Computed values

With DFT-PBEsol, we obtain for the Fe-Pt-Pd-Cu compound FePtPdCu (space group I-4m2, tetragonal) a D(E) averaged from about 0.4 eV below to about 0.4 eV above EF of 0.561 states/eV per atom, a spin polarization near EF of -41.87 % and a highest spin moment of any atom of 3.188 Bohr magnetons.

With DFT-PBEsol, we obtain for oxygen-site selenium (next to 1 Mo) in vanadyl molybdate (VMoO5) (space group Cm, monoclinic) (sublattice concentration 1/20) an energy of substitution of 3.4 eV.

With DFT (r2SCAN), we obtain for AgAsO3 (space group C2/m, monoclinic) (remark: doubtful) a directionally averaged hole effective mass (harmonic mean) of 0.926 m0.

With optB86b-vdW, we obtain for the (0001) facet of Rh-Pt compound Rh2Pt (space group P-3m1, trigonal) (slab thickness = 19.9 Å) a WF of 5.5 eV.

With MACE-MPA-0 (machine-learned potential), we obtain for the strontium palladium copper arsenide Sr2PdCuAs2 (space group P-6m2, hexagonal) an isotropic shear modulus μ (Hill approximation) of 32.26 GPa, a Hill-averaged Young's modulus of 81.99 GPa, an elastic stiffness coefficient c11 of 125.5 GPa, an elastic stiffness coefficient c12 of 55.18 GPa, an elastic stiffness coefficient c13 of 31.32 GPa and an elastic stiffness coefficient c33 of 75.76 GPa.

With DFT (r2SCAN), we obtain for the (110) facet of Zr-Ag-Zn compound Zr4AgZn (space group P4/mmm, tetragonal) (slab thickness = 4.6 Å) a WF of 4.0 eV.

With DFT (r2SCAN), we obtain for In substituting for Cd in CdZn3Se3Te (space group R3m) (1 in 4) a unit-cell parameter a of 8.409 Å, a lattice parameter c of 10.13 Å, a ⟨d⟩ from the doped site to its 4 NNs of 2.738 Å and a change in average atomic volume of 0.938 %.

With r2SCAN+rVV10, we obtain for LaRh2SbAs(100) surface (space group P4/nmm, tetragonal) (slab thickness = 8.8 Å) (remark: doubtful: it includes the strain energy of another functional's geometry) an E_surf of 1.3 J/m².

Calculations on the (100) surface of GaAl2AsSb2 (space group I-4m2) (4.2 Å film) with hybrid DFT (HSE06) yield an E_surf of 0.5 J/m².

Calculations on Hf3PtS4Te4 (space group P2/m, monoclinic) with HSE06+D3(BJ) yield a calculated E_gap of 0.0 eV.

With PBEsol+D3(BJ), we obtain for CuAlTe2 (space group P3m1) an atomic volume of 26 Å^3/atom.

With r2SCAN+D3(BJ), we obtain for tantalum-site vanadium in tantalum platinum selenide TaPt2Se6 (space group P-3m1, trigonal) (sublattice concentration 1/4) an energy of substitution of -0.5 eV.

With vdW-DF3-opt1, we obtain for the (110) surface of CaLaZnIn (space group F-43m) (5.3 Å film) (remark: doubtful: it includes the strain energy of another functional's geometry) an E_surf of 0.8 J/m².

Calculations on the hafnium tungsten nitride HfWN2 (space group P-6, hexagonal) with PET-MAD-S 1.6 (machine-learned potential) yield an atomic volume of 12 Å^3/atom.

Calculations on palladium-site nickel (next to 4 Hf and 8 Pd) in Sc-Hf-Pd compound ScHfPd6 (space group P4/mmm, tetragonal) (sublattice concentration 1/24) with DFT (r2SCAN) yield a unit-cell parameter a of 3.961 Å, a lattice parameter c of 7.950 Å, a ⟨d⟩ from the doped site to its 12 NNs of 2.759 Å and a change in average atomic volume of -0.772 %.

With HISS, we obtain for Zr substituting for Hf (site 3 of 3) in Hf5TaC4N2 (space group P-3m1) (1 in 15) a D(E) averaged from about 0.4 eV below to about 0.4 eV above EF of 0.144 states/eV per atom.